Computed values

Calculations on ordered Sc0.5In0.5N (R-3m, #166) with PET-MAD-S 1.6 (machine-learned potential) yield an E_form of -1.08 eV atom⁻¹. Calculations on YHg (Pm-3m) with revPBE yield an E_form of -0.85 eV atom⁻¹. With GGA-PBE, we obtain for magnesium antimonide (P-3m1, #164) an E_form of -0.36 eV atom⁻¹. Experimentally, it has a formation enthalpy of -313 kJ/mol (trigonal, 298 K). Calculations on CaNi2Si2 (I4/mmm, #139) with GGA-PBEsol yield an E_form of -0.69 eV atom⁻¹.